crystal  space group  method  density [g/cm³]  mean distance to the nearest neighbour [Å]  lattice constant a [Å]  lattice constant b [Å]  lattice constant c [Å]  mean distance from the Al site to its 12 nearest neighbours [Å]
orthorhombic RhAl5Ir3  Imm2, orthorhombic  DFT-PBEsol  10.76  2.552  3.571  8.437  8.343  2.714